Simulation summary

Ag$_{8}$Cu(010) [P$\bar{1}$], d$_{slab}$ = 9.7 Å
functional: r²SCAN
surface energy: 1.10 J/m²

BaPdO$_{3}$(010) [C2/m], d$_{slab}$ = 11.3 Å
functional: HSE
surface energy: 0.71 J/m²

RbIF(001) [I4/mmm], d$_{slab}$ = 10.3 Å
functional: LDA
remark: doubtful: it includes the strain energy of another functional's geometry
surface energy: 1.17 J/m²

CrAl$_{12}$(001) [Im$\bar{3}$], d$_{slab}$ = 11.2 Å
functional: WC
remark: doubtful: it includes the strain energy of another functional's geometry
surface energy: 1.31 J/m²

ErMn$_{2}$Si$_{2}$(100) [I4/mmm], d$_{slab}$ = 7.7 Å
functional: PET-OMat-S (machine-learned potential)
surface energy: 1.98 J/m²

YTi$_{2}$Ga$_{2}$(100) [I4/mmm], d$_{slab}$ = 6.0 Å
functional: GGA-PBEsol
surface energy: 1.84 J/m²

Ba$_{2}$Mg$_{2}$Ga(010) [C2/c], d$_{slab}$ = 11.1 Å
functional: HISS
remark: doubtful: it includes the strain energy of another functional's geometry
surface energy: 0.59 J/m²

VPd$_{2}$NiGe$_{2}$(100) [P2$_{1}$/m], d$_{slab}$ = 18.6 Å
functional: optPBE-vdW
remark: doubtful: it includes the strain energy of another functional's geometry
surface energy: 0.96 J/m²

Sc$_{2}$Ir$_{6}$B(111) [Fm$\bar{3}$m], d$_{slab}$ = 9.2 Å
functional: HSE12s
remark: doubtful: it includes the strain energy of another functional's geometry
surface energy: 2.77 J/m²

UCuSb2 [P4/nmm], (100) surface, 8.6 Å film
functional: LDA
remark: doubtful: it includes the strain energy of another functional's geometry
surface energy: 1.24 J/m²

BaRhB [P4/nmm], (100) surface, 9.7 Å film
functional: r²SCAN
surface energy: 1.00 J/m²

V$_{3}$Mo$_{4}$(100) [I4/mmm], d$_{slab}$ = 6.1 Å
functional: LDA
remark: doubtful: it includes the strain energy of another functional's geometry
surface energy: 3.73 J/m²

Fe2Rh2Pt5 [Fmmm], (010) surface, 11.4 Å film
functional: PET-OMat-S (machine-learned potential)
surface energy: 1.96 J/m²

Ag$_{3}$TeSe$_{4}$(110) [Pmn2$_{1}$], d$_{slab}$ = 11.0 Å
functional: HSE
remark: doubtful: it includes the strain energy of another functional's geometry
surface energy: 0.04 J/m²

La$_{6}$ZnIn$_{5}$(010) [Cmmm], d$_{slab}$ = 16.4 Å
functional: AM05
remark: doubtful: it includes the strain energy of another functional's geometry
surface energy: 0.85 J/m²

RbHgF$_{2}$Br(110) [P2$_{1}$/m], d$_{slab}$ = 15.6 Å
functional: HSE
remark: doubtful: it includes the strain energy of another functional's geometry
surface energy: 0.09 J/m²

Ti$_{2}$WCu(110) [P4/mmm], d$_{slab}$ = 8.9 Å
functional: EAM (force field)
surface energy: 1.74 J/m²

zinc metatitanate(100) [P$\bar{1}$], d$_{slab}$ = 9.9 Å
functional: HSE
surface energy: 0.46 J/m²

Os$_{2}$B$_{3}$(10$\bar{1}$0) [P6$_{3}$/mmc], d$_{slab}$ = 7.6 Å
functional: BEEF-vdW
surface energy: 2.71 J/m²

LaFeIrSi$_{2}$(100) [I$\bar{4}$m2], d$_{slab}$ = 6.1 Å
functional: GGA-PBEsol
remark: doubtful
surface energy: 2.05 J/m²

Ti$_{2}$FeIn(110) [P4/mmm], d$_{slab}$ = 4.1 Å
functional: MS-B86bl
remark: doubtful: it includes the strain energy of another functional's geometry
surface energy: 1.60 J/m²

Fe$_{2}$Co$_{2}$Al$_{7}$(010) [C2/m], d$_{slab}$ = 11.1 Å
functional: r²SCAN
surface energy: 2.07 J/m²

HgP$_{2}$(100) [Pna2$_{1}$], d$_{slab}$ = 9.8 Å
functional: GGA-PBEsol
surface energy: 0.40 J/m²

CaPdBN(100) [P4/nmm], d$_{slab}$ = 9.3 Å
functional: LDA
remark: doubtful: it includes the strain energy of another functional's geometry
surface energy: 1.50 J/m²

CaMn$_{4}$Ge$_{6}$(100) [I$\bar{4}$2m], d$_{slab}$ = 9.5 Å
functional: HSE
remark: doubtful: it includes the strain energy of another functional's geometry
surface energy: 0.49 J/m²

α-sodium metavanadate(110), d$_{slab}$ = 13.8 Å
functional: HISS
remark: doubtful: it includes the strain energy of another functional's geometry
surface energy: 0.29 J/m²

CuGeP$_{2}$(110) [I$\bar{4}$2d], d$_{slab}$ = 7.5 Å
functional: optB88-vdW
remark: doubtful: it includes the strain energy of another functional's geometry
surface energy: 1.00 J/m²

Ti$_{2}$Co$_{2}$Cu(101) [P4/mbm], d$_{slab}$ = 10.5 Å
functional: HISS
remark: doubtful: it includes the strain energy of another functional's geometry
surface energy: 2.53 J/m²

AuAl(110) [I4/mcm], d$_{slab}$ = 12.3 Å
functional: PBEsol+D3(BJ)
remark: doubtful: it includes the strain energy of another functional's geometry
surface energy: 1.06 J/m²

Zr$_{2}$MoB$_{6}$(10$\bar{1}$0) [P6/mmm], d$_{slab}$ = 9.3 Å
functional: SG4
remark: doubtful: it includes the strain energy of another functional's geometry
surface energy: 3.06 J/m²

GaAl4As2Sb3 [Cm], (010) surface, 4.2 Å film
functional: r²SCAN
surface energy: 0.55 J/m²

Tl$_{2}$ZnF$_{4}$(001) [I4/mmm], d$_{slab}$ = 13.8 Å
functional: GGA-PBEsol
surface energy: 0.09 J/m²